With PBEsol, we obtain for KHf2N3 [I4/mmm] a mean atomic volume of 15.1 Å³/atom.

Calculations on NiLi2O3 [Fddd, #70] with r2SCAN+U yield a shear modulus of 95 GPa and a Young's modulus E of 231 GPa.

With PBE0, we obtain for SrCdB2O5 [C2/c] a theoretical minimum direct energy gap of 5.84 eV, a D_calc of 4.65 g/cm³ and an energy relative to competing phases of -6 meV per atom.

With r2SCAN+rVV10, we obtain for Al17ZnTiAs19 [P1, #1] a shear modulus of 39 GPa.